Q: What does HISS give for Sn on Si's site next to a vacancy of Si in alpha-quartz SiO2 (P3221) (net spin 0 μB at charge -2 and 1 μB at charge -3) (remark: the same atoms are lower as another defect; a lower electronic state was found; it has rearranged away from the named sites; one charge is never the lowest (negative U); an unsure charge correction; such values missed their lab check)?
A: The vertical defect-to-conduction-band transition energy, initial charge -3 is 7.45 eV and the vertical emission energy for radiative capture of a hole by the defect in charge state -3 is 1.53 eV.

Q: What does HISS give for C on O's site in bixbyite In2O3 (Ia-3) (net spin 0 μB at charge +6 and 1 μB at charge +5) (remark: it has rearranged away from the named sites; one charge is never the lowest (negative U); an unsure charge correction; such values missed their lab check)?
A: The vertical defect-to-conduction-band transition energy, initial charge +5 is 2.25 eV.